Computed values

## tetragonal NaLi2Al3Sb2Te2Br2 [No. 115]
DD-RSH-CAM with spin-orbit coupling results
computed band gap: 2.44 eV

## orthorhombic NaSn2I4Br [No. 63]
hybrid DFT (HSE06) results
computed band gap: 1.76 eV